Relaxed structures from a DFT study of SiHCl3 adsorbed on Si-terminated Mo3Si(110) precovered with 8.9 Si per nm²

They can include metastable forms and reference structures, such as a clean host or a free molecule. Learned potentials proposed many of the starting structures, and made any amorphous part.

A slab (Cl3HMo48Si37), relaxed in rev-vdW-DF2 with the first 32 atoms held:
89
Lattice="11.9807 0 0 -3.9936 11.2955 0 0 0 25" pbc="T T F"
Si 5.99 0 6
Si 9.984 1.412 6
Si 1.997 2.824 6
Si 5.99 4.236 6
Si -1.997 5.648 6
Si 1.997 7.06 6
Si 5.99 8.472 6
Si -1.997 9.884 6
Mo 0.499 0.706 6.865
Mo 3.494 0.706 6.865
Mo -0.499 3.53 6.865
Mo 8.486 3.53 6.865
Mo 4.493 6.354 6.865
Mo 7.488 6.354 6.865
Mo 0.499 9.178 6.865
Mo 3.494 9.178 6.865
Mo 7.987 0.706 7.729
Mo 5.99 2.118 7.729
Mo 3.994 3.53 7.729
Mo 1.997 4.942 7.729
Mo 0 6.354 7.729
Mo -1.997 7.766 7.729
Mo 7.987 9.178 7.729
Mo 5.99 10.589 7.729
Mo 1.498 2.118 8.594
Mo 10.483 2.118 8.594
Mo 6.489 4.942 8.594
Mo 9.485 4.942 8.594
Mo 2.496 7.766 8.594
Mo 5.491 7.766 8.594
Mo -1.498 10.589 8.594
Mo 1.498 10.589 8.594
Si 0.006 0 9.441
Si 3.998 1.404 9.44
Si 3.988 5.655 9.438
Si 7.982 7.061 9.442
Si 0.002 8.48 9.43
Si 3.992 9.876 9.431
Si 7.997 2.826 9.456
Si -0.01 4.234 9.457
Mo 9.458 0.661 10.315
Mo 6.532 0.751 10.315
Mo 5.467 3.476 10.29
Mo 2.519 3.584 10.291
Mo 1.455 6.309 10.315
Mo -1.471 6.399 10.316
Mo -2.535 9.136 10.316
Mo 6.529 9.219 10.316
Mo 2.017 0.735 11.129
Mo 0.001 2.111 11.145
Mo 7.986 4.948 11.141
Mo 5.97 6.324 11.125
Mo 3.994 7.754 11.142
Mo 0 10.601 11.146
Mo 9.984 3.531 11.176
Mo 1.998 9.177 11.163
Mo 4.477 2.047 12.072
Mo 7.62 2.18 12.133
Mo 0.366 4.882 12.135
Mo 3.511 5.013 12.072
Mo 8.422 7.643 12.117
Mo -0.425 7.909 12.074
Mo 4.421 10.45 12.076
Mo 7.552 10.714 12.114
Si 2.085 2.951 12.741
Si 5.902 4.108 12.741
Si 6.072 0.126 12.772
Si 9.96 1.337 12.784
Si -1.975 5.73 12.788
Si 1.918 6.935 12.773
Si 6.077 8.556 12.769
Si -2.085 9.801 12.77
Si 3.323 0.438 13.646
Si 0.873 0.952 13.637
Si 7.114 6.102 13.625
Si 4.663 6.624 13.645
Si -0.486 3.072 13.682
Si 8.475 3.988 13.682
Si 3.25 8.816 13.652
Si 0.751 9.54 13.653
Si 8.037 0.7 14.296
Si -0.048 6.37 14.293
Si -2.057 7.805 14.287
Si 6.064 10.585 14.284
H 7.23 8.189 15.592
Si 6.977 7.965 17.028
Cl 4.959 8.037 17.378
Cl 7.692 6.118 17.549
Cl 7.92 9.41 18.12

A slab (Cl3HMo48Si37), relaxed in rev-vdW-DF2 with the first 32 atoms held:
89
Lattice="11.9807 0 0 -3.9936 11.2955 0 0 0 25" pbc="T T F"
Si 5.99 0 6
Si 9.984 1.412 6
Si 1.997 2.824 6
Si 5.99 4.236 6
Si -1.997 5.648 6
Si 1.997 7.06 6
Si 5.99 8.472 6
Si -1.997 9.884 6
Mo 0.499 0.706 6.865
Mo 3.494 0.706 6.865
Mo -0.499 3.53 6.865
Mo 8.486 3.53 6.865
Mo 4.493 6.354 6.865
Mo 7.488 6.354 6.865
Mo 0.499 9.178 6.865
Mo 3.494 9.178 6.865
Mo 7.987 0.706 7.729
Mo 5.99 2.118 7.729
Mo 3.994 3.53 7.729
Mo 1.997 4.942 7.729
Mo 0 6.354 7.729
Mo -1.997 7.766 7.729
Mo 7.987 9.178 7.729
Mo 5.99 10.589 7.729
Mo 1.498 2.118 8.594
Mo 10.483 2.118 8.594
Mo 6.489 4.942 8.594
Mo 9.485 4.942 8.594
Mo 2.496 7.766 8.594
Mo 5.491 7.766 8.594
Mo -1.498 10.589 8.594
Mo 1.498 10.589 8.594
Si 0.005 -0.001 9.44
Si 3.999 1.404 9.438
Si 3.989 5.656 9.439
Si 7.982 7.06 9.44
Si 0.002 8.479 9.431
Si 3.991 9.876 9.431
Si 7.998 2.825 9.457
Si -0.01 4.234 9.457
Mo 9.458 0.661 10.317
Mo 6.533 0.751 10.316
Mo 5.468 3.475 10.289
Mo 2.519 3.584 10.289
Mo 1.454 6.309 10.316
Mo -1.472 6.399 10.317
Mo -2.536 9.136 10.315
Mo 6.529 9.219 10.316
Mo 2.016 0.734 11.123
Mo 0 2.111 11.143
Mo 7.986 4.949 11.142
Mo 5.97 6.326 11.127
Mo 3.994 7.754 11.146
Mo -0.001 10.602 11.144
Mo 9.984 3.53 11.178
Mo 1.996 9.178 11.165
Mo 4.476 2.048 12.068
Mo 7.623 2.176 12.137
Mo 0.364 4.882 12.135
Mo 3.51 5.013 12.068
Mo 8.42 7.642 12.111
Mo -0.429 7.909 12.076
Mo 4.423 10.446 12.076
Mo 7.554 10.712 12.111
Si 2.084 2.95 12.738
Si 5.902 4.11 12.736
Si 6.072 0.127 12.774
Si 9.966 1.332 12.79
Si -1.978 5.729 12.789
Si 1.915 6.933 12.774
Si 6.08 8.556 12.772
Si -2.088 9.799 12.77
Si 3.325 0.438 13.639
Si 0.88 0.944 13.633
Si 7.112 6.111 13.634
Si 4.664 6.618 13.645
Si -0.472 3.067 13.686
Si 8.465 3.992 13.682
Si 3.243 8.815 13.652
Si 0.743 9.546 13.653
Si 8.048 0.683 14.293
Si -0.062 6.38 14.292
Si -2.085 7.804 14.291
Si 6.078 10.554 14.292
Cl 5.519 2.953 16.314
Cl 2.49 4.38 16.291
Cl 2.838 1.208 17.273
Si 3.711 3.06 17.267
H 3.913 3.51 18.658

A slab (Cl3HMo48Si37), relaxed in rev-vdW-DF2 with the first 32 atoms held:
89
Lattice="11.9807 0 0 -3.9936 11.2955 0 0 0 25" pbc="T T F"
Si 5.99 0 6
Si 9.984 1.412 6
Si 1.997 2.824 6
Si 5.99 4.236 6
Si -1.997 5.648 6
Si 1.997 7.06 6
Si 5.99 8.472 6
Si -1.997 9.884 6
Mo 0.499 0.706 6.865
Mo 3.494 0.706 6.865
Mo -0.499 3.53 6.865
Mo 8.486 3.53 6.865
Mo 4.493 6.354 6.865
Mo 7.488 6.354 6.865
Mo 0.499 9.178 6.865
Mo 3.494 9.178 6.865
Mo 7.987 0.706 7.729
Mo 5.99 2.118 7.729
Mo 3.994 3.53 7.729
Mo 1.997 4.942 7.729
Mo 0 6.354 7.729
Mo -1.997 7.766 7.729
Mo 7.987 9.178 7.729
Mo 5.99 10.589 7.729
Mo 1.498 2.118 8.594
Mo 10.483 2.118 8.594
Mo 6.489 4.942 8.594
Mo 9.485 4.942 8.594
Mo 2.496 7.766 8.594
Mo 5.491 7.766 8.594
Mo -1.498 10.589 8.594
Mo 1.498 10.589 8.594
Si 0.005 -0.001 9.441
Si 3.998 1.404 9.44
Si 3.988 5.655 9.438
Si 7.982 7.061 9.442
Si 0.002 8.48 9.43
Si 3.992 9.876 9.431
Si 7.997 2.826 9.456
Si -0.01 4.234 9.457
Mo 9.458 0.661 10.316
Mo 6.532 0.751 10.315
Mo 5.467 3.476 10.29
Mo 2.519 3.583 10.291
Mo 1.455 6.309 10.315
Mo -1.471 6.399 10.316
Mo -2.535 9.136 10.316
Mo 6.529 9.219 10.316
Mo 2.017 0.735 11.129
Mo 0 2.111 11.145
Mo 7.986 4.948 11.14
Mo 5.97 6.324 11.125
Mo 3.995 7.753 11.142
Mo 0 10.601 11.146
Mo 9.984 3.531 11.176
Mo 1.998 9.177 11.163
Mo 4.477 2.047 12.072
Mo 7.62 2.179 12.133
Mo 0.366 4.883 12.135
Mo 3.51 5.013 12.072
Mo 8.422 7.643 12.117
Mo -0.426 7.909 12.074
Mo 4.421 10.449 12.076
Mo 7.552 10.714 12.114
Si 2.085 2.951 12.741
Si 5.902 4.108 12.741
Si 6.072 0.125 12.771
Si 9.96 1.336 12.785
Si -1.975 5.73 12.787
Si 1.917 6.936 12.772
Si 6.077 8.555 12.77
Si -2.086 9.801 12.77
Si 3.323 0.438 13.646
Si 0.872 0.952 13.636
Si 7.114 6.102 13.625
Si 4.664 6.623 13.644
Si -0.488 3.073 13.681
Si 8.476 3.988 13.681
Si 3.25 8.815 13.652
Si 0.751 9.54 13.652
Si 8.038 0.697 14.296
Si -0.049 6.37 14.293
Si -2.058 7.806 14.287
Si 6.064 10.579 14.285
H 7.237 8.196 15.66
Si 6.946 7.865 17.069
Cl 4.916 7.831 17.352
Cl 7.72 6.017 17.498
Cl 7.787 9.27 18.289

A slab (Cl3HMo48Si37), relaxed in rev-vdW-DF2 with the first 32 atoms held:
89
Lattice="11.9807 0 0 -3.9936 11.2955 0 0 0 25" pbc="T T F"
Si 5.99 0 6
Si 9.984 1.412 6
Si 1.997 2.824 6
Si 5.99 4.236 6
Si -1.997 5.648 6
Si 1.997 7.06 6
Si 5.99 8.472 6
Si -1.997 9.884 6
Mo 0.499 0.706 6.865
Mo 3.494 0.706 6.865
Mo -0.499 3.53 6.865
Mo 8.486 3.53 6.865
Mo 4.493 6.354 6.865
Mo 7.488 6.354 6.865
Mo 0.499 9.178 6.865
Mo 3.494 9.178 6.865
Mo 7.987 0.706 7.729
Mo 5.99 2.118 7.729
Mo 3.994 3.53 7.729
Mo 1.997 4.942 7.729
Mo 0 6.354 7.729
Mo -1.997 7.766 7.729
Mo 7.987 9.178 7.729
Mo 5.99 10.589 7.729
Mo 1.498 2.118 8.594
Mo 10.483 2.118 8.594
Mo 6.489 4.942 8.594
Mo 9.485 4.942 8.594
Mo 2.496 7.766 8.594
Mo 5.491 7.766 8.594
Mo -1.498 10.589 8.594
Mo 1.498 10.589 8.594
Si 0.005 -0.001 9.439
Si 3.999 1.404 9.438
Si 3.989 5.656 9.439
Si 7.982 7.06 9.44
Si 0.002 8.479 9.431
Si 3.991 9.876 9.431
Si 7.998 2.825 9.457
Si -0.01 4.234 9.457
Mo 9.458 0.661 10.317
Mo 6.533 0.751 10.316
Mo 5.468 3.475 10.289
Mo 2.519 3.584 10.289
Mo 1.454 6.309 10.316
Mo -1.472 6.399 10.317
Mo -2.536 9.136 10.315
Mo 6.529 9.219 10.316
Mo 2.016 0.734 11.123
Mo 0 2.111 11.143
Mo 7.986 4.948 11.142
Mo 5.971 6.326 11.126
Mo 3.994 7.754 11.146
Mo -0.001 10.602 11.144
Mo 9.984 3.53 11.178
Mo 1.996 9.178 11.165
Mo 4.476 2.048 12.068
Mo 7.623 2.177 12.137
Mo 0.364 4.882 12.136
Mo 3.51 5.013 12.068
Mo 8.421 7.642 12.111
Mo -0.428 7.909 12.076
Mo 4.423 10.446 12.076
Mo 7.554 10.713 12.111
Si 2.084 2.95 12.738
Si 5.902 4.11 12.737
Si 6.072 0.127 12.774
Si 9.966 1.332 12.789
Si -1.977 5.729 12.789
Si 1.915 6.933 12.774
Si 6.081 8.556 12.772
Si -2.088 9.799 12.77
Si 3.325 0.438 13.639
Si 0.88 0.944 13.633
Si 7.111 6.112 13.634
Si 4.665 6.618 13.644
Si -0.47 3.066 13.686
Si 8.465 3.993 13.683
Si 3.244 8.814 13.652
Si 0.743 9.546 13.653
Si 8.049 0.682 14.293
Si -0.061 6.38 14.291
Si -2.085 7.803 14.292
Si 6.079 10.554 14.291
Cl 5.508 2.88 16.314
Cl 2.514 4.38 16.29
Cl 2.788 1.203 17.281
Si 3.704 3.034 17.269
H 3.919 3.485 18.657

A slab (Cl3HMo48Si37), relaxed in rev-vdW-DF2 with the first 32 atoms held:
89
Lattice="11.9807 0 0 -3.9936 11.2955 0 0 0 25" pbc="T T F"
Si 5.99 0 6
Si 9.984 1.412 6
Si 1.997 2.824 6
Si 5.99 4.236 6
Si -1.997 5.648 6
Si 1.997 7.06 6
Si 5.99 8.472 6
Si -1.997 9.884 6
Mo 0.499 0.706 6.865
Mo 3.494 0.706 6.865
Mo -0.499 3.53 6.865
Mo 8.486 3.53 6.865
Mo 4.493 6.354 6.865
Mo 7.488 6.354 6.865
Mo 0.499 9.178 6.865
Mo 3.494 9.178 6.865
Mo 7.987 0.706 7.729
Mo 5.99 2.118 7.729
Mo 3.994 3.53 7.729
Mo 1.997 4.942 7.729
Mo 0 6.354 7.729
Mo -1.997 7.766 7.729
Mo 7.987 9.178 7.729
Mo 5.99 10.589 7.729
Mo 1.498 2.118 8.594
Mo 10.483 2.118 8.594
Mo 6.489 4.942 8.594
Mo 9.485 4.942 8.594
Mo 2.496 7.766 8.594
Mo 5.491 7.766 8.594
Mo -1.498 10.589 8.594
Mo 1.498 10.589 8.594
Si 0.005 -0.001 9.442
Si 3.998 1.404 9.439
Si 3.989 5.656 9.44
Si 7.981 7.061 9.441
Si 0.002 8.48 9.43
Si 3.991 9.875 9.43
Si 7.997 2.826 9.456
Si -0.01 4.233 9.456
Mo 9.458 0.661 10.315
Mo 6.531 0.752 10.315
Mo 5.468 3.476 10.291
Mo 2.52 3.584 10.291
Mo 1.456 6.308 10.314
Mo -1.471 6.399 10.314
Mo -2.536 9.136 10.316
Mo 6.529 9.219 10.317
Mo 2.017 0.735 11.128
Mo 0 2.111 11.143
Mo 7.987 4.95 11.144
Mo 5.971 6.325 11.128
Mo 3.995 7.754 11.146
Mo -0.001 10.601 11.145
Mo 9.984 3.529 11.174
Mo 1.997 9.178 11.163
Mo 4.476 2.047 12.073
Mo 7.62 2.18 12.133
Mo 0.367 4.88 12.132
Mo 3.512 5.013 12.073
Mo 8.424 7.642 12.117
Mo -0.424 7.905 12.072
Mo 4.417 10.449 12.073
Mo 7.551 10.712 12.118
Si 2.085 2.952 12.741
Si 5.903 4.111 12.741
Si 6.069 0.125 12.773
Si 9.96 1.333 12.785
Si -1.972 5.722 12.783
Si 1.916 6.934 12.771
Si 6.079 8.554 12.769
Si -2.083 9.8 12.767
Si 3.326 0.433 13.647
Si 0.873 0.955 13.631
Si 7.113 6.114 13.64
Si 4.663 6.625 13.648
Si -0.489 3.072 13.681
Si 8.47 3.991 13.682
Si 3.247 8.815 13.653
Si 0.745 9.537 13.654
Si 8.029 0.699 14.293
Si -0.045 6.359 14.295
Si -2.055 7.776 14.274
Si 6.039 10.563 14.28
H -3.207 10.26 15.675
Cl 7.375 8.13 17.091
Si -3.438 9.816 17.065
Cl -1.636 9.414 17.948
Cl 11.586 0.015 18.09
